Q: What does r2SCAN+rVV10//rev-vdW-DF2 give for Mo(C6H6) on O/Mo(110) at an O precoverage of 8.0 atoms/nm² (A = 1.12 nm²) (remark: the same calculation in rev-vdW-DF2 missed its lab check on clean surfaces)?
A: The reaction energy of formation from solid molybdenum, gaseous CH4 and gaseous H2 is 6.53 eV.

Task: estimate the hybrid DFT (HSE06) result for the point defect Al_Zr in monoclinic HZO (HfZrO4) in Pc, #7 (polar orthorhombic phase, Hf and Zr in alternate (001) planes, charge +1, spin 1, about C1 symmetry, nucleus: O with 1 Al at 2.03 Å and 2 Hf at 2.17 to 2.32 Å, with the most spin, mean of 2 alike) (remark: a lower, rearranged state exists).
Answer: smallest-magnitude principal value of the ¹⁷O hyperfine tensor 36.1 MHz, principal component of A(¹⁷O) with the second-largest magnitude 37.4 MHz, principal component of A(¹⁷O) with the largest absolute value -148 MHz and core correction A1c to the ¹⁷O Fermi-contact hyperfine coupling 52.9 MHz